DFT results

1. TaRh2Al (space group P4/mmm), (110) surface, 10.2 Å film: BEEF-vdW average DOS within approximately ±0.2 eV of the Fermi level 0.670 states/eV per atom
2. Ti2Rh (110) (space group I4/mmm, No. 139), d_slab = 10.7 Å: HISS average DOS within approximately ±0.2 eV of the Fermi level 0.590 states/eV per atom
3. HfGe (space group Fm-3m), (001) surface, 5.4 Å film: WC average DOS within approximately ±0.2 eV of the Fermi level 0.376 states/eV per atom
4. RuNi4Al5 (space group C2/m, No. 12): DFT-r2SCAN average DOS within approximately ±0.2 eV of the Fermi level 0.470 states/eV per atom
5. Hf2CSe (11-20) (space group R3m, No. 160), d_slab = 6.8 Å: DFT-HSE06 average DOS within approximately ±0.2 eV of the Fermi level 0.316 states/eV per atom
6. Zr2N (110) (space group I41/amd, No. 141), d_slab = 7.9 Å: vdW-DF average DOS within approximately ±0.2 eV of the Fermi level 0.790 states/eV per atom
7. U2Ir2Sn (100) (space group P4/mbm, No. 127), d_slab = 11.4 Å: DFT-r2SCAN average DOS within approximately ±0.2 eV of the Fermi level 1.080 states/eV per atom, near-E_F spin polarization 54.97 %, maximum spin magnetic moment on a single atom 2.447 μ_B
8. La2NTe (space group P4/nmm, No. 129): r²SCAN+D3(BJ) average DOS within approximately ±0.2 eV of the Fermi level 0.462 states/eV per atom
9. FePt3Cu2 (010) (space group Cmmm, No. 65), d_slab = 5.8 Å: DFT-HSE06 average DOS within approximately ±0.2 eV of the Fermi level 0.304 states/eV per atom, near-E_F spin polarization -25.11 %, maximum spin magnetic moment on a single atom 3.845 μ_B
10. C54 titanium digermanide (001) (space group Fddd, No. 70), d_slab = 4.4 Å: DFT (LDA) average DOS within approximately ±0.2 eV of the Fermi level 0.788 states/eV per atom
11. ZrTiAs2 (11-20) (space group P-3m1, No. 164), d_slab = 7.4 Å: SG4 average DOS within approximately ±0.2 eV of the Fermi level 0.743 states/eV per atom
12. SrPd2Si2 (100) (space group I4/mmm, No. 139), d_slab = 4.3 Å: AM05 (remark: doubtful) average DOS within approximately ±0.2 eV of the Fermi level 0.608 states/eV per atom
13. CrMoCN (11-20) (space group P3m1, No. 156), d_slab = 5.6 Å: DFT-r2SCAN average DOS within approximately ±0.2 eV of the Fermi level 0.751 states/eV per atom
14. BaHg2 (space group Imma): DFT-PBEsol average DOS within approximately ±0.2 eV of the Fermi level 0.606 states/eV per atom
15. SrB2C2, (100) slab, t_film ≈ 8 Å, surface ∥ parent {110}_tet, P replacing the outermost B: DFT-r2SCAN average DOS within approximately ±0.2 eV of the Fermi level 0.152 states/eV per atom
16. W3RuIr2 (101) (space group P4/mmm, No. 123), d_slab = 10.7 Å: HISS average DOS within approximately ±0.2 eV of the Fermi level 0.624 states/eV per atom
17. CrPd4 (110) (space group I4/m, No. 87), d_slab = 8.6 Å: DFT-r2SCAN (remark: not the ground state) average DOS within approximately ±0.2 eV of the Fermi level 1.021 states/eV per atom, near-E_F spin polarization 65.85 %, maximum spin magnetic moment on a single atom 3.444 μ_B
18. Y2ScAu2 (space group P4/mbm), (101) surface, 11.8 Å film: N12 average DOS within approximately ±0.2 eV of the Fermi level 1.388 states/eV per atom
19. NbRh2Al, (110) slab, approximately 8 Å thick, with Cd on the outermost Al sites: DFT-HSE06 (remark: doubtful) average DOS within approximately ±0.2 eV of the Fermi level 0.499 states/eV per atom
20. BaAg2In2 (100) (space group P4/nmm, No. 129), d_slab = 7.2 Å: DFT-r2SCAN average DOS within approximately ±0.2 eV of the Fermi level 0.702 states/eV per atom
21. Zr2AlSi2 (100) (space group Immm, No. 71), d_slab = 5.8 Å: DFT-HSE06 average DOS within approximately ±0.2 eV of the Fermi level 0.507 states/eV per atom
22. Ti2Sn (001) (space group I4/mmm, No. 139), d_slab = 4.5 Å: DFT-HSE06 average DOS within approximately ±0.2 eV of the Fermi level 1.009 states/eV per atom
23. TiNb2Ru3 (110) (space group P4/mmm, No. 123), d_slab = 8.6 Å: HISS average DOS within approximately ±0.2 eV of the Fermi level 0.458 states/eV per atom
24. Pt2GeSi (space group Pmc21), (100) surface, 9.1 Å film: HISS average DOS within approximately ±0.2 eV of the Fermi level 0.232 states/eV per atom